Computed values

YMn2B6 (Immm) by DFT (r2SCAN) -> volume 9.1 Å³/atom